Calculated properties

formula  symmetry  system  method  remark  result
dissociation step EtC5H5(ad) → EtC5H4(ad) + H(ad) on the Ir(100) facet  -  EtCpH: 1-ethylcyclopentadiene  RPBE//rev-vdW-DF2  -  ETS − EIS, with the adsorbed reactant as initial state 0.39 eV; TS energy vs. gas-phase reactant -0.90 eV
P21/c ZrO₂ with 3.12% of the cations replaced by La and 3.12% by V  -  stress-free, one quasi-random Zr30LaVO64 cell  r2SCAN  not checked against measurements  pseudocubic short-axis length 5.173 angstrom; intermediate pseudocubic lattice constant 5.200 angstrom; longest pseudocubic lattice parameter 5.387 angstrom
pristine CoO(100) surface  -  reaction Co* + NbCl5(g) → [1 Nb in Co's place, with 3 Cl adsorbed]* + CoCl2(g) at a top Co atom (originally bonded to 5 O), 1.42 nm² cell  HSE06-D3(BJ)//r2SCAN+rVV10  not checked against measurements  energy change of the conversion reaction -2.58 eV
Al₂Cu  I4/mcm, No. 140  Cu vacancy defect next to the O interstitial (v_Cu–Oᵢ)  r2SCAN + defect scattering theory  not checked against measurements  direction-averaged residual resistivity per atomic percent in the dilute limit 11.6 μΩ cm per at.%; specific residual resistivity along the a axis (dilute limit) 12.5 μΩ cm per at.%; Δρ0,c per at.% in the dilute limit 9.94 μΩ cm per at.%